Simulation summary

Q: What does RPBE ΔSCF on r²SCAN+rVV10 geometries give for a surface Ta atom (bonded to 5 N, and to F of the adsorbate; 0.7 Å below the adsorbate-free surface's top heavy atom) beside intact adsorbed CHF3 on structurally distorted (100)-oriented cubic TaN with a bare surface (areal coverage of 0.65 per square nanometer) (remark: its lab check passed, but had no case like this; the thin slab distorts; the surface is metastable, as it has a lower form; the slab is probably too thin, so it may be 0.4 eV off)?
A: The Ta 4f7/2 CLS relative to the substrate component is -0.13 eV.